First-principles data

* NHN* → N2* + H* on Ir(111): harmonic transition-state theory on rev-vdW-DF2 (remark: this method missed its lab check on barriers; the saddle is mainly another motion than the bond's breaking) log10(kf/s⁻¹) at 200 °C 7.1, log10(kf/s⁻¹) at 300 °C 8.3, log10(kf/s⁻¹) at 400 °C 9.1, 300 °C reverse rate constant per site at unit coverages, log10(k/s⁻¹) -2.4
* the reaction CHC(O)CHCO* → CC(O)CHCO* + H* on Ru(10-11): harmonic transition-state theory on r²SCAN+rVV10//rev-vdW-DF2 (remark: the same calculation in rev-vdW-DF2 missed its lab check on barriers) log10(kf/s⁻¹) at 200 °C 9.4, log10(kf/s⁻¹) at 300 °C 10.1, log10(kf/s⁻¹) at 400 °C 10.7, 300 °C reverse rate constant per site at unit coverages, log10(k/s⁻¹) 4.7